Simulation summary

| Formula | System | Method | Remark | A_iso(²⁹Si) [MHz] | ²⁹Si anisotropic hyperfine parameter b (with A∥ = a + 2b) [MHz] |
|---|---|---|---|---|---|
| Si | interstitial vanadium paired with a substitutional gold atom, charge +1, spin 1/2, about C2v symmetry, nucleus: Si with 4 Si at 2.36 to 2.37 Å, 4.73 Å from the atom with the most spin, mean of 2 alike | DD-PBE0 on HSE06 geometries | the ground state is unsure; may be spin-contaminated; the isotropic part lacks core polarization | 19.2 | 3.71 |
| 4H-SiC | Cd_Si defect, 4H polytype, charge -1, spin 1/2, on the hexagonal site of Si, about C1 symmetry, nucleus: Si with 4 C at 1.84 to 1.89 Å, 1.84 Å from the atom with the most spin, mean of 2 alike | PBEsol on HSE06 geometries | the isotropic part lacks core polarization | 14.0 | -0.01 |